| crystal | symmetry | system | method | result |
|---|---|---|---|---|
| Ba₂Ag₂Al | Immm, No. 71 | at the lattice parameters of Sr₂Ag₂Al | HSE06 | density of states within about 0.2 eV of the Fermi level 0.574 states/eV per atom |
| GeSi₂ | I4̄m2, No. 119 | +1.2% uniaxial deformation along [001] | r2SCAN | mean transverse strain -0.308 % |